Computed values

## Ti$_3$C$_2$Sb in P$\bar{3}$m1, No. 164
r2SCAN results
shear modulus μ: 63 GPa
Young's modulus of elasticity: 167 GPa

## SnF$_3$ in C2/c, No. 15
r2SCAN results
K$_0$: 14 GPa

## CsRh$_4$ZnAs$_3$ in P4/mmm, No. 123
r2SCAN+rVV10 results
shear modulus μ: 46 GPa
Young's modulus of elasticity: 114 GPa

## Ga$_7$P$_7$H$_3$Cl$_3$ in C2/m, No. 12
r2SCAN+rVV10 results
K$_0$: 34 GPa

## Zr$_2$NbSi$_2$ in P4/mbm, No. 127
r2SCAN results
magnetization M: 0.00 μ_B/atom

## Sr$_8$Hf$_3$Ge$_5$O$_{24}$ in P4/m, No. 83
r2SCAN results
E$_{form}$: -2.92 eV per atom

## Li$_2$Mg$_6$HfW$_3$O$_{18}$ in P3, No. 143
r2SCAN+U results
ρ: 6.17 g/cm^3

## MgHfN$_2$ in I4$_1$/amd, No. 141, H interstitial
r2SCAN results
remark: in a cell of 24 atoms, may include the filling of a band
E$_b$ of one added H atom: -1.71 eV

## BeF2 in Cmcm
HSE06 results
theoretical energy band gap: 10.17 eV

## Ca$_2$BeN$_2$ in Ibam, No. 72, (100) face
r2SCAN results
surface formation energy: 0.80 J m-2

## HfNiGe in Pnma, No. 62, (210) face, no spin
r2SCAN results
surface formation energy: 1.87 J m-2

## Na2MgHfTe4 in P2/m
r2SCAN+rVV10 results
V/N: 28.4 Å3/atom